First-principles data

formula, symmetry, method, result
ScPt2Al, Fm-3m, r2SCAN meta-GGA, formation energy per atom -1.18 eV atom⁻¹
B2Ni13Tb3, No. 191, r2SCAN meta-GGA, maximum sphere-projected spin moment m_s without 4f moments 0.49 μ_B
zinc blende cobalt(II) oxide, -, r2SCAN meta-GGA, average spin moment per Co atom including induced moments 2.79 μ_B
V2InC, R-3m, r2SCAN meta-GGA, Re ε_r at 633 nm wavelength 7.0; imaginary relative permittivity (2nk) at 633 nm 24